Simulation summary

crystal  space group  system  theory  remark  result
1T-platinum diselenide  -  neutral native platinum interstitial (Pt$_{\mathrm{i}}$), 27-atom supercell, Se-rich conditions  r2SCAN+D3(BJ)  -  ΔE$_f$ 3.24 eV
Sc$_2$InN$_3$ (001)  Cmcm, no. 63  film thickness 4.5 Å  r2SCAN+D3(BJ)-ATM  -  ionization potential 4.21 eV
SrLa2Al2Ge4  Cm  -  vdW-DF-cx  -  DOS within ~0.4 eV of E$_F$ 0.470 states/eV per atom
V$_5$W$_4$Ru (101)  P4/mmm, no. 123  film thickness 8.9 Å  DFT-HSE06  -  work function Φ 3.81 eV
Cu$_2$CdSiS$_4$  Pmn2$_1$, no. 31  platinum replacing cadmium (Pt$_{\mathrm{Cd}}$), 1-in-4 replacement  optB88-vdW  doubtful: it includes the strain energy of another functional's geometry  substitution energy 2.10 eV
Cs2KVCl6  Fm-3m  Mn substituting for V, 1 in 4  vdW-DF-C09  doubtful: the average over energy may be far from the value at the Fermi level itself, and can even change the other way  DOS within ~0.4 eV of E$_F$ 0.380 states/eV per atom
CuGeAsSe  R3m  (11-20) surface, 3.9 Å film  r2SCAN+SOC  -  electron affinity (EA) 4.21 eV
WMoSiGe$_3$  Cm, no. 8  neutral tungsten-site vacancy (V$_{\mathrm{W}}$), pure-element reservoirs, 36-atom supercell  rMS-RPBEl  doubtful: it includes the strain energy of another functional's geometry  ΔE$_f$ 1.93 eV
InAlPSb (010)  Cc, no. 9  film thickness 4.2 Å  HISS+SOC  -  theoretical minimum direct band gap 2.518 eV
Hf2In5  -  (100) film, about 10 Å thick, with Mg for the outermost In  DFT-PBEsol  -  work function Φ 3.70 eV
Nb2S3  C2/m  -  DFT (LDA)  doubtful: it includes the strain energy of another functional's geometry  ΔH$_f$ -1.29 eV atom⁻¹
Hf$_3$MoS$_4$Te$_2$Se$_2$  Cm, no. 8  -  DFT-r2SCAN  -  ΔH$_f$ -1.20 eV atom⁻¹